According to r²SCAN, an O atom (bonded to 4 Zn at 1.96 to 2.03 Å) (the 3rd highest in coupling of 3 such) in amorphous Ga-Zn mixed oxide with a molar Ga-to-Zn ratio of 1:5 (defect-free, melt-quenched sample 7) (remark: such values missed their lab check; a learned potential made the glass) has a ¹⁷O quadrupole coupling constant (C_Q) of -2.59 MHz and a η (EFG) of 0.45.

According to r2SCAN ΔSCF on HSE06 geometries, a Si atom (bonded to 1 H at 1.47 Å, 2 Si at 2.31 to 2.33 Å and 1 Ge at 2.39 Å; bonded to the added H; 1.5 Å into the Si0.75Ge0.25 from the Si0.75Ge0.25/SiO2 interface at the channel's upper face) at a Si vacancy with added 4 H (charge 0; 3.0 Å into the Si0.75Ge0.25 from the Si0.75Ge0.25/SiO2 interface at the channel's upper face) in a stack of HfO₂/SiO₂ gate stack on Si₀.₇₅Ge₀.₂₅(001) biaxially strained to Si (remark: atoms' shifts narrowly missed their lab check; one small model of the interface; the alloy is an ordered stand-in; the frozen core made Si's shifts 12% too large in test molecules) has a ΔE_B(Si 2p) with respect to the mean E_B inside the Si₀.₇₅Ge₀.₂₅ without the defect of -0.10 eV.

According to DD-PBE0 on HSE06 geometries, an aluminum substitutional on hafnium paired with a copper interstitial in monoclinic HfO₂ (charge +3, spin 1/2, about C1 symmetry, nucleus: Al with 6 O at 1.85 to 2.18 Å and 1 Cu at 2.53 Å, part of the defect, 2.96 Å from the atom with the most spin) (remark: the isotropic part lacks core polarization) has a ²⁷Al isotropic hyperfine coupling constant of -0.79 MHz and a ²⁷Al dipolar hyperfine coupling b (A_∥ = a_iso + 2b) of 0.54 MHz.

At the G0W0@ωB97X-D3(BJ)//ωB97X-D3(BJ) level, gaseous SiH2F(NsBu2) (name: (di-sec-butylamino)fluorosilane) shows a binding energy of occupied level 1, counted from the highest, with levels of like energy grouped of 8.8 eV, a binding energy of occupied level 2, counted from the highest, with levels of like energy grouped of 11.3 eV, a binding energy of occupied level 3, counted from the highest, with levels of like energy grouped of 11.8 eV, a binding energy of occupied level 4, counted from the highest, with levels of like energy grouped of 12.1 eV, a binding energy of occupied level 5, counted from the highest, with levels of like energy grouped of 12.2 eV and a binding energy of occupied level 6, counted from the highest, with levels of like energy grouped of 12.6 eV.

At the HSE06 level, interstitial Pd in InAlP2 in P-4m2 (remark: a lower state may be missing; less sure for a partly filled d or f shell; a charge may not be stable; this method missed its lab check) shows a (+1/0) charge transition level above the VBM of 0.10 eV and a (+1/0) charge transition level below the CBM of 2.16 eV.

At the LDA + Landauer transport level, manganese at the Σ17 (530) symmetric grain boundary with tilt axis [001] in body-centred cubic molybdenum (substitutional at Mo site, 1.15 solute atoms/nm²) (remark: the same calculation in r2SCAN missed its lab check on pure metals' clean boundaries; what a magnetic solute adds depends strongly on the functional; the functionals differ on the solute's moment; may not be converged; its magnetic state is unsure) shows a spin-up channel area-specific resistance of 1.54 fΩ m² and a spin-down resistance-area product of 1.54 fΩ m².

At the r²SCAN level, an In atom (with a share of the trapped electrons; neighbours O at 2.13, 2.19, 2.19 and 2.22 Å; nearest metal In at 3.01 Å; 1.68 Å from the defect) at an O vacancy (charge 0; the missing O was bonded to 3 In; nearest metals In at 1.7 Å, In at 1.9 Å, In at 2.0 Å, In at 3.6 Å and Zn at 3.7 Å) in amorphous In-Ga-Zn-O (In:Ga:Zn = 3:1:1) (remark: not checked against measurements; a learned potential made the glass; with the core hole its sign may differ) shows an In 1s binding energy shift without final-state effects, relative to the In average in the defect-free film of 0.53 eV and an In 1s binding energy shift without final-state effects, relative to the same atom in the absence of the defect of 0.54 eV.

According to DD-PBE0 on HSE06 geometries, Y on Al's site next to interstitial O in alpha-Al2O3 in R-3c (charge -1, spin 1/2, about C1 symmetry, nucleus: Y with 7 O at 2.09 to 2.30 Å, part of the defect, 3.87 Å from the atom with the most spin) (remark: this charge is never the stable one; the isotropic part lacks core polarization) has a ⁸⁹Y isotropic hyperfine coupling constant of -9.56 MHz and an axial component b of the ⁸⁹Y hyperfine tensor (where A∥ = a + 2b) of -2.22 MHz.

According to r2SCAN ΔSCF on r2SCAN+rVV10 geometries, a Cl atom (bonded to 3 Pt of the surface; one of 2 alike) of the adsorbed product of the step SiH2Cl* → SiH2* + Cl* (earlier: SiH2Cl2 dissociates at its bond to Cl) on pristine platinum (111) substrate (0.94 nm⁻² coverage) (remark: not checked against measurements; the program warned about the relaxation's electronic state; the product may have lower forms) has a Cl 2p3/2 BE shift (after adding the work function of the surface without adsorbates, reference: Cl attached to Si in SiH₂Cl₂ vapor) of -2.43 eV, a Cl 2p3/2 BE shift, initial-state part (adsorbate-free surface WF added, reference: Cl bonded to Si in gas-phase SiH₂Cl₂) of 1.51 eV and an electronic relaxation part of the work-function-corrected chlorine 2p3/2 XPS shift vs. Cl attached to Si in SiH₂Cl₂ vapour (Φ of the adsorbate-free surface added) of -3.94 eV.

According to r2SCAN on r2SCAN+rVV10 geometries, a surface Ge atom (bonded to Si and 2 Ge, and to Mo of the adsorbate; 0.5 Å below the adsorbate-free surface's top heavy atom) beside reacted Mo(CO)6 (split into C5MoO5 (on Ge and Si) and CO (on Si)) on clean Si₀.₅Ge₀.₅(100)-p(2×2) with buckled dimers (0.82 nm⁻² coverage) (remark: one random arrangement of the alloy; other products may be lower) has a net Bader charge of the germanium atom in the ground state of -0.15 e and a Bader charge on Ge in the core-hole state, including the charge of the hole of -0.56 e.

At the PBEsol on r2SCAN geometries level, vacancy-assisted bismuth migration in AlTi₂N in P6₃/mmc (substituting for Al, as a complex with a vacant Al site) (remark: the same calculation in r2SCAN missed its lab check; diffusion in real samples may be far faster) shows an activation energy for diffusion including the vacancy formation energy relative to bulk aluminum of 3.49 eV.

At the LAK on r2SCAN geometries level, the metal atom (of those within 4 Å) whose 1s level changes most at interstitial H (charge +1) in amorphous In-Ga-Zn oxide (In:Ga:Zn = 1:1:4) (remark: such values missed their lab check; a learned potential made the glass; some sites include a lasting rearrangement of the glass) shows an average magnitude of C_Q(⁶⁷Zn) over 14 such Zn sites of 24.8 MHz, a smallest magnitude of C_Q = e²qQ/h for ⁶⁷Zn among 14 sites where the species is Zn of 7.3 MHz, a 14-site maximum of the magnitude of C_Q = eQV_zz/h for Zn-67 where the atom in question is Zn of 57.8 MHz, a 1σ spread in the magnitude of C_Q(⁶⁷Zn) across 14 Zn sites of 14.3 MHz, a site-averaged magnitude of the ⁷¹Ga NMR quadrupolar coupling C_Q (4 such Ga sites) of 15.0 MHz and a smallest absolute ⁷¹Ga NQCC (C_Q) across 4 sites where that atom is Ga of 7.7 MHz.

According to optB88-vdW//rev-vdW-DF2, dissociation of adsorbed H₂O₂ into 2 OH* on Rh(111) precovered with 1.9 EtCp nm⁻² (in-plane cell area 1.57 nm²) (remark: not checked against measurements) has a reaction energy relative to isolated adsorbed species, without coadsorbate interactions of -2.87 eV.

According to RPBE, S diffusion along the coincidence interface of Mo(001) with TiN(001) (coincidence-site match of 8:9 surface cells, θ = 45°, TiN strain -0.7%, -0.7%) (remark: the same calculation in r2SCAN missed its lab check; an idealized interface) has a segregation energy referenced to the solute's lowest-energy site in bulk Mo (negative values favor segregation) of -2.46 eV.

At the ωB97X-D3(BJ) level, gaseous GeI4 shows a molecular dipole moment of 0.00 D.

At the r²SCAN level, a phosphorus interstitial in TiSi in Pnma (other low-energy P position, 4 Ti + 2 Si coordination, distance to nearest ideal Ti site 1.85 Å) (remark: not checked against measurements) shows a ΔE without ZPE vs. the lowest-energy r2SCAN site (P next to 4 Ti and 4 Si) of 0.14 eV.

According to HISS + one-dimensional multiphonon theory with HSE06 coupling, a nitrogen substitutional on arsenic paired with a vacancy on the arsenic sublattice in GaAs (spin-polarized, total moment 0 μB at charge state +3 and 1 μB at charge state +2) (remark: one charge is never the lowest (negative U); depends on where the coupling is taken; such values missed their lab check badly, and real capture can be far faster) has a direct non-radiative multiphonon capture cross-section for holes at 300 K, defect initially in charge state +2 of 1.4e-17 cm².

According to r2SCAN+rVV10, a silicon substitutional on sulfur in ordered GeSe₀.₇₅S₀.₂₅ in P-1 (ordered phase of the alloy) has a shortest Si–Se bond length, q = +2 of 2.43 Å, an off-center displacement of Si (charge state +2) of 0.90 Å, a shortest Si–Ge bond length, q = 0 of 2.44 Å, an off-center displacement of Si (charge state 0) of 0.60 Å, a shortest Si–Ge bond length, q = -2 of 2.46 Å and an off-center displacement of Si (charge state -2) of 0.13 Å.

According to r2SCAN with HSE06 band edges, Ce on Zr's site in HfZrO4 in P-1 (an ordered alloy, with the pure elements as reservoirs) (remark: not checked against measurements) has an E_form (E_F at midgap) of 0.95 eV and a preferred defect charge q with the electron chemical potential at mid-gap of 0.00 e.

According to DD-PBE0 on HSE06 geometries, Pt on Al's site in wurtzite AlN in P63mc (charge 0, spin 3/2, about C3v symmetry, nucleus: Pt with 4 N at 2.09 to 2.10 Å, part of the defect and with the most spin) (remark: transition-metal guests' couplings missed their lab check; much of the isotropic part may be the PAW potential's error; the orbital term is left out, and may be large) has an isotropic hfcc for ¹⁹⁵Pt of -947 MHz.

At the r2SCAN+rVV10 level, a threefold-coordinated Si atom with one dangling bond and three Si neighbours, near the interface between SiO₂ and Si(001) (model no. 3) (0.8 Å into the Si from interface 2, total charge 0, reaction: Si• + H2O → Si-OH + H) (remark: one path at one site in one model; the bonds that change differ from those named; the released atom ends up bonded, not free; an end point may not be fully relaxed; the reactants have a lower arrangement; not checked against measurements) shows an energy of the initial state with respect to the neutral dangling bond plus free H₂O of -0.29 eV.

According to LAK on r2SCAN geometries, an O atom (bonded to 2 Ga and 1 Zn; 3.93 Å from the defect) at interstitial H (charge -1; as a hydroxyl; nearest metals Ga at 2.5 Å, Zn at 2.6 Å, Ga at 2.7 Å, Zn at 2.8 Å and Ga at 3.0 Å) in amorphous Ga-Zn mixed oxide with a molar Ga-to-Zn ratio of 5:1 (remark: such values missed their lab check; a learned potential made the glass; metals trap two of the electrons) has a ¹⁷O quadrupole coupling constant (C_Q) of 3.61 MHz.

At the B3LYP-D4/C-PCM with no outer waters level, the [TiO(C₄H₆O₅)(H₂O)₄]²⁺ complex in water (distorted octahedral, singlet, ligand bound by 1 carboxyl O, protonated at alcohol O and carboxyl O ×2; ligand, in any protonation state: L-malate) shows a Ti–O coordination distance for the bound carboxyl group of 2.439 Å, a Ti–O bond length for the oxo ligand of 1.611 Å, a shortest Ti–O(water) distance of 2.048 Å and a longest Ti–OH2 bond length of 2.086 Å.

At the r2SCAN-D4//ωB97X-D3(BJ) level, the vapor-phase ligand metathesis of RuF₅ with SiH(CH₃)₃ giving RuHF₄ and SiF(CH₃)₃ (remark: not checked against measurements) shows a Δ‡H at 298 K (quartet path, vs. separated reactants) of -99.7 kJ mol⁻¹.

At the r2SCAN+rVV10 level, anatase-phase TiO₂ in which 1 In and 1 Ta replace Ti atoms in a cell of 16 formula units (most stable of the arrangements considered, mechanically free, symmetry Pm) (remark: not checked against measurements) shows a calculated band gap E_g of 2.5 eV.

At the r²SCAN level, a Zn atom (with a share of the trapped electrons; neighbours O at 2.06, 2.09 and 2.10 Å; nearest metal Ga at 2.41 Å; 1.31 Å from the defect) at an O vacancy (charge 0; the missing O was bonded to 2 Ga and 1 Zn; nearest metals Zn at 1.3 Å, Ga at 1.6 Å, Ga at 2.8 Å, Ga at 3.2 Å and Ga at 3.5 Å) in amorphous Ga-Zn mixed oxide with a molar Ga-to-Zn ratio of 2:1 (remark: a learned potential made the glass; includes a lasting rearrangement of the glass) shows an increase in s-electron count within the atomic sphere relative to the same atom without the defect of 0.06.

At the DD-r2SCAN level, a carbon substitutional on oxygen in A-type La₂O₃ (net magnetization 1 μB (q = +5), 0 μB (q = +4), metastable geometry for q = +5) (remark: it has rearranged away from the named sites; one charge is never the lowest (negative U); an unsure charge correction; such values missed their lab check) shows a reorganization energy in charge state +5, from the optimized geometry of charge state +4 of 1.36 eV, a Huang–Rhys factor in charge state +5, starting from the geometry of charge state +4 of 44, an effective phonon energy at charge +5, +5/+4 configuration coordinate of 27 meV, a reorganization energy in charge state +4, from the optimized geometry of charge state +5 of 1.69 eV, a Huang–Rhys factor in charge state +4, starting from the geometry of charge state +5 of 46 and an effective phonon energy at charge +4, +5/+4 configuration coordinate of 34 meV.

According to PBEsol on HSE06 geometries, Te on Si's site next to Zn on Si's site in diamond cubic Si in Fd-3m (charge +1, spin 1/2, about Cs symmetry, nucleus: Si with 4 Si at 2.36 to 2.37 Å, 2.36 Å from the atom with the most spin, mean of 2 alike) (remark: probably depends on the cell's size) has a local spin population from Voronoi analysis of 0.027 electrons.

According to r²SCAN, an O atom (bonded to 1 In, 1 Ga and 1 Zn; 3.03 Å from the defect) at an O vacancy (charge +2; the missing O was bonded to 1 In, 1 Ga and 2 Zn; nearest metals Zn at 2.2 Å, Ga at 2.3 Å, Zn at 2.4 Å, In at 2.6 Å and Zn at 3.4 Å) in amorphous In-Ga-Zn-O (In:Ga:Zn = 2:1:3) (remark: such values missed their lab check; a learned potential made the glass) has a ¹⁷O quadrupole coupling constant (C_Q) of 4.85 MHz and a η (EFG) of 0.71.

At the LAK on r2SCAN geometries level, Pb-substituted GaN (P63mc, Ga-site dopant fraction 6.25%, dopant concentration 2.7×10²¹ cm⁻³) (neutral dopants in a periodic supercell, undoped r2SCAN lattice parameters, without SOC) (remark: not checked against measurements; its carriers are neither clearly free nor bound) shows a doping-induced valence band edge shift (aligned at the host cores) of 0.033 eV, an unfolded spectral weight of the valence band maximum of 84 %, a Pb contribution to the valence band maximum of 3.0 % and a spin splitting at the top of the valence band (E_minority − E_majority) of 0.114 eV.

According to LAK on r2SCAN geometries, an O atom (bonded to 3 In and 1 Ga; 2.85 Å from the defect) at an O vacancy holding one H (charge -1; as H on metal; the missing O was bonded to 3 In and 1 Ga; nearest metals Ga at 1.7 Å, In at 1.9 Å, In at 2.4 Å, In at 2.5 Å and In at 3.6 Å) in amorphous In-Ga mixed oxide with a molar In-to-Ga ratio of 3:1 (remark: such values missed their lab check; a learned potential made the glass; it may ionize in a larger cell; metals trap two of the electrons, and in HSE06 such forms are almost never as stable as charge +1; the sign means little, as η is near 1) has a ¹⁷O quadrupole coupling constant (C_Q) of -2.46 MHz.

According to harmonic transition-state theory on RPBE//rev-vdW-DF2, the reaction RhF6* → RhF5* + F* on Si-terminated MnP-type RhSi(011) (axes b < a < c) precovered with 7.6 CH3 per nm² (in-plane cell area 1.58 nm²) (remark: the layer rearranges into a higher form than its reference, and a lower one may exist; the search may have missed a lower arrangement of the layer; may be too fast, as any rise to the separated fragments isn't counted) has a log10(k_1/s⁻¹), forward step, T = 200 °C of 8.5, a log10(k_1/s⁻¹), forward step, T = 300 °C of 9.2 and a log10(k_1/s⁻¹), forward step, T = 400 °C of 9.7.